At the HISS level, near-interfacial V_O defect with one N atom added, a-SiO2 on a-InGaZnO4, model #2 (d_int = 2.3 Å (in a-InGaZnO4, from interface #1)) (remark: one site in one model; a metastable level in HSE06; includes a wider rearrangement of the stack; an unsure charge correction; the same calculation in HSE06 missed its lab check) shows an E(+3/+2) − EV, with EV of amorphous InGaZnO4 of 1.56 eV.
According to TASK, interstitial O near the interface of amorphous Al2O3 on amorphous InGaZnO4 (0.9 Å into the amorphous Al2O3 from interface 2, bonded to 2 O at charge +2, bonded to 3 Al at charge -2) (remark: one site in one model; a metastable level in HSE06; the glass itself may hold the carrier; the same calculation in HSE06 missed its lab check) has an E(-1/-2) − EV, with EV of amorphous InGaZnO4 of 0.96 eV.
At the r2SCAN level, O vacancy with added Cl near the amorphous HfO2/amorphous InGaZnO4 interface (d_int = 5.7 Å (in a-HfO2, from interface #1)) (remark: one site in one model; a metastable level in HSE06; the passivant doesn't stay bonded at the defect; the defect moves or rebonds away from this site; includes a wider rearrangement of the stack; its depth differs with its charge; the same calculation in HSE06 missed its lab check) shows an E(+3/+2) − EV, with EV of amorphous InGaZnO4 of 0.92 eV.